First-principles data

Within r2SCAN ΔSCF on r2SCAN+rVV10 geometries, a C atom (bonded to H, 2 C and Hf; one of 5 alike) of intact adsorbed HfCp(NMe2)3 on pristine Ir(111) (θ = 0.98 nm⁻²) (remark: not checked against measurements) is found to have an initial-state part of the C 1s shift (relative to C bonded to H, 2 C and Hf in gaseous HfCp(NMe2)3, after adding the adsorbate-free surface's work function) of 2.24 eV.

interstitial O in amorphous In-Ga oxide (In:Ga = 2:1) (at a site where it rests at charge 0 as a peroxide ion, with O bonded to Ga at 1.88 Å, In at 2.39 Å, and O bonded to Ga at 1.90 Å, In at 2.23 Å, Fermi level at the conduction band minimum, against ½O2) was studied in HSE06 hybrid DFT (remark: a learned potential made the glass; not checked against measurements, and a related check on crystals missed; a single hole may be bound too weakly; one site in one model; a lower form of another sort isn't counted), where its E_f (q = -1) equals 0.72 eV.

Within transition-state theory on optB88-vdW//r2SCAN+rVV10, bis(ethylbenzene)molybdenum adsorbed on a full inhibitor layer of acetic acid (bound by AcOH → C2H3O2* + ½ H2; 7.4 per nm²) on bare W(110) surface (cell footprint 1.48 nm², gas pressure set to 10 Pa) (remark: not checked against measurements; with estimated vibrations) is found to have a common logarithm of the fraction of sites occupied by the intact molecule at equilibrium at 250 °C, disregarding reactions of -6.5.

Within rev-vdW-DF2, MoO(N(CH3)2) adsorbed on Mo(111) is found to have a shortest Mo-Mo bond length at the adsorbate/surface interface of 2.54 Å, a shortest N–Mo bond length between adsorbate and surface of 2.19 Å, a shortest O–Mo bond length between adsorbate and surface of 2.06 Å, a d(Mo–N) in the adsorbate of 2.13 Å, a d(C–N) in the adsorbate of 1.48 Å and a d(Mo–O) in the adsorbate of 1.96 Å.

Within transition-state theory on PBEsol with r2SCAN+rVV10's prefactor, a single Ru adatom on Cu(100) with 0.25 ML Ge substituted into the top layer (remark: not checked against measurements; a lower route may have been missed; the adatom is metastable, as it's lower once it enters or rearranges the surface; functionals disagree on its spin; the added element's arrangement is assumed) is found to have a surface-diffusion hop rate per path, lowest-barrier direction, 25 °C of 8.3e-05 s⁻¹, a surface-diffusion hop rate per path, lowest-barrier direction, 100 °C of 0.19 s⁻¹, a surface-diffusion hop rate per path, lowest-barrier direction, 250 °C of 1200 s⁻¹ and a surface-diffusion hop rate per path, lowest-barrier direction, 400 °C of 160000 s⁻¹.

Al(CH₂CHCH₂)Cl(ads) → AlCl(ads) + CH₂CHCH₂(ads) on mixed-terminated (Al/Co) CoAl(110) was studied in RPBE//rev-vdW-DF2 (remark: this method puts whole depositions too far uphill), where its energy change of the surface reaction, each species adsorbed on its own equals -0.30 eV.

Within transition-state theory on optB88-vdW//r2SCAN+rVV10, the reaction O-H* + Mo(PhEt)2 → O-Mo(PhEt)(PhEt·H)* (Mo(PhEt)2 = bis(ethylbenzene)molybdenum) at a full inhibitor layer of acetic acid (bound by AcOH + OH* → C2H3O2* + H2O; 3.4 per nm²) on amorphous SiO₂ with 4.1 OH per 100 Å² of surface (cell footprint 1.45 nm², gas pressure set to 10 Pa) (remark: not checked against measurements; a spectator ligand has slipped on or left its metal; one patch of a glass that a learned potential made; the product can fall back, so it assumes a further step that takes 1 s; the slab has a lower form; with estimated vibrations) is found to have a log10(r_net / s⁻¹) per site at 150 °C, competing reactions neglected of -27.4, a log10(r_net / s⁻¹) per site at 250 °C, competing reactions neglected of -25.1 and a log10(r_net / s⁻¹) per site at 350 °C, competing reactions neglected of -23.6.

the aqueous conversion of [NiCl3(H2O)3] (octahedral, doublet) to [NiCl3(H2O)2] (square pyramidal, doublet) (equation balanced using liquid H2O) was studied in r2SCAN-D4/SMD//B3LYP-D4 with no outer waters (remark: not checked against measurements; spin-contaminated), where its standard Gibbs free energy change at 25 °C equals 21.9 kJ/mol.

An O atom (bonded to 2 In, 1 Ga and 1 Zn; 2.71 Å from the defect) at an O vacancy holding one H (charge +1; as H on metal; the missing O was bonded to 1 In and 2 Zn; nearest metals Zn at 2.0 Å, In at 2.1 Å, Zn at 2.3 Å, Ga at 2.8 Å and Ga at 3.0 Å) in InGaZnO₄ in the amorphous phase was studied in r2SCAN meta-GGA (remark: not checked against measurements; a learned potential made the glass; without the cell's charged background, about 0.2 eV higher per unit of positive charge; with the core hole its sign may differ), where its initial-state chemical shift of the O 1s binding energy from its mean in the defect-free film equals 0.60 eV and its initial-state O 1s core-level shift (CLS) from the same atom's binding energy in the pristine structure equals 0.20 eV.

S on O's site in HfZrO4 in Cmmm (on the 4j site with 2 Hf + 1 Zr neighbours at a mean 2.10 Å) was studied in DD-RSH-CAM (remark: an unsure finite-size correction), where its (+4/+6) level relative to the valence band maximum equals 2.69 eV and its (+4/+6) level's depth below the conduction band minimum equals 3.76 eV.

The Mn_Hf defect in HfO₂ in Pca2₁, No. 29 was studied in r2SCAN with HSE06 band edges (remark: a lower state may be missing; a charge may not be stable; less sure for a partly filled d or f shell; the carriers may be the host's own; the host's gap may be too narrow; this method missed its lab check), where its (+1/+3) level relative to the valence band maximum equals 0.00 eV and its (+1/+3) level's depth below the conduction band minimum equals 6.08 eV.

the gas-phase reaction Mo(iPrCp)2H2 + NH3 → Mo(iPrCp)2H(NH2) + H2 was studied in r2SCAN-D4//PBE0-D3(BJ) (remark: not checked against measurements), where its reaction enthalpy at 298 K equals 57.7 kJ/mol.

One impact of a neutral 5 eV Cl atom on monolayer of MoS2 (incident along the normal, aimed at a point 0.1 Å from the highest Mo atom, on a line that passes 1.77 Å from S at the top and 1.80 Å from S at the top, slab at 0 K, depths below the host's highest atom, negative above it) was studied in r2SCAN molecular dynamics (remark: one trajectory, not a mean), where its potential energy change ΔV at 97.5 fs along the trajectory equals 1.56 eV, its potential energy change ΔV at 116.5 fs along the trajectory equals 1.25 eV, its potential energy change ΔV at 136 fs along the trajectory equals 1.37 eV, its potential energy change ΔV at 156.6 fs along the trajectory equals 1.11 eV and its potential energy change ΔV at 200.5 fs along the trajectory equals 1.67 eV.

Ge–Si bond oxidation by peracetic acid in water (GeH(SiH₃)(OH)–SiH₃ cluster model of SiGe) (+3 explicit H2O, 1 M etchant, 1-step oxidation, alternative to the lowest route found) was studied in ωB97M-V/SMD//B3LYP-D4 (remark: this method missed its lab check; ωB97M-V's barriers for Ge and SiGe are far above those from measured etch rates), where its activation free energy at 25 °C (largest rise from the reactants or any earlier minimum) equals 79.2 kJ/mol.

the gas-phase reaction TeEt2 + NH3 → TeEt(NH2) + C2H6 was studied in transition-state theory on CCSD(T)//PBE0-D3(BJ) (remark: not checked against measurements; the barrier from the reactants' complex may be much higher), where its log10 of the effective first-order rate constant in s⁻¹ for 100 Pa of coreactant at 200 °C equals -29.5, its log10 of the effective first-order rate constant in s⁻¹ for 100 Pa of coreactant at 300 °C equals -23.8 and its log10 of the effective first-order rate constant in s⁻¹ for 100 Pa of coreactant at 400 °C equals -19.8.

Within r2SCAN+rVV10//rev-vdW-DF2, bond scission in adsorbed AlH(N(CH₃)₂) giving the adsorbates Al(N(CH₃)₂) and H on IrAl(110) with mixed Al/Ir termination (remark: this method puts whole depositions too far uphill; a bond is so stretched that an adsorbate may be little more than its pieces) is found to have an energy change of the surface reaction, each species adsorbed on its own of -0.08 eV.

Within rev-vdW-DF2, the elementary step Al(N(CH₃)₂)3Cl* → Al(N(CH₃)₂)2Cl* + N(CH₃)₂* over the Al-terminated (110) surface of Al₃Ti (remark: this method puts whole depositions too far uphill) is found to have an energy change of the surface reaction, each species adsorbed on its own of -0.91 eV.

The etch step (*Si)2(*SiH)SiH + CF2(g) → (*Si)(*SiH)SiH-CF2-*Si (CF2 inserting into the Si-Si back bond) on H-terminated Si(100)-(2×1), one H per dimer atom (1.18 nm² slab cell) was studied in r2SCAN+rVV10, where its zero-point vibrational energy correction to the barrier from the adsorbed state equals 0.03 eV, its ΔZPE‡ (separated reactants → TS) equals 0.06 eV, its ΔZPE_ads (before reaction) equals 0.03 eV and its ZPE correction to the reaction energy (separated reactants → product) equals 0.10 eV.

the gas-phase reaction HfCpCl3 + Si(NH2)(OSiH3)3 → Hf(NH2)Cl3 + Si(OSiH3)3(cyclo[CHCHCHCHCH]) (second reactant: a molecular model of an amino group on oxide; surface modeled: silicon oxynitride) was studied in ωB97M-V//ωB97X-D3(BJ) (remark: not checked against measurements), where its enthalpy of reaction at 298 K equals 134.3 kJ/mol, its Gibbs free energy of the products relative to the reactants at 100 °C and 1 bar equals 129.2 kJ/mol, its Gibbs free energy of the products relative to the reactants at 200 °C and 1 bar equals 127.8 kJ/mol, its Gibbs free energy of the products relative to the reactants at 300 °C and 1 bar equals 126.2 kJ/mol and its Gibbs free energy of the products relative to the reactants at 400 °C and 1 bar equals 124.7 kJ/mol.

an isolated neutral Hf–Pt atom pair (lowest-energy state found, separate α and β spatial orbitals) was studied in scalar-relativistic r2SCAN, where its N↑ − N↓ at 0.45 Å separation equals 2, its N↑ − N↓ at 0.5 Å separation equals 0.00, its N↑ − N↓ at 0.6 Å separation equals 2, its N↑ − N↓ at 0.7 Å separation equals 4, its N↑ − N↓ at 0.9 Å separation equals 2 and its N↑ − N↓ at 1 Å separation equals 2.

the second transition state in the aqueous oxidation of the Si-Si bond of SiH(OH)-SiH2 in the ring SiH(OH)(SiH2)4 (a cluster model of amorphous silicon) by H2O2 (3 further explicit waters, etchant at 1 mol/L, multistep oxidation; at this point: Si-O forms, Si-Si breaks, O-O breaks and H transfer) was studied in B3LYP-D4/C-PCM, where its internuclear distance of the scissile Si–Si bond to the leaving group equals 2.473 Å and its imaginary frequency (absolute value) equals 446 cm-1.

Within RPA+rSE@PBEsol//r2SCAN+rVV10, InMe3 adsorbed on bare monoclinic ZrO2(-111) (undissociated, 0.75 molecules/nm²) (remark: not checked against measurements) is found to have an adsorbate binding energy E_b (more negative = stronger binding) of -1.47 eV.

Cl on O's site in amorphous In-Ga-Zn oxide (In:Ga:Zn = 5:1:6) (mean over sites, Fermi level at the conduction band minimum, against ½Cl2 and ½O2) was studied in r2SCAN meta-GGA (remark: a learned potential made the glass; not checked against measurements; the sites that gave a value needn't be typical; some sites trap no further electrons; some of its traps are shallow in r2SCAN, and may ionise in a larger cell), where its E_f (q = -1) equals 3.33 eV.

Within a collision-limit estimate on PBE0-D3(BJ), the gas-phase reaction VOCl3 → VOCl2 + Cl (remark: not checked against measurements) is found to have a log10 k_∞ (s⁻¹), upper bound, 200 °C of -17.0, a log10 k_∞ (s⁻¹), upper bound, 300 °C of -11.0 and a log10 k_∞ (s⁻¹), upper bound, 400 °C of -6.8.